Cu in Fm$\bar{3}$m, Ru_Cu–Ti_Cu defect pair, supercell size: 108 sites; r²SCAN; d(Ru–Ti) in the lowest-energy structure found 2.34 Å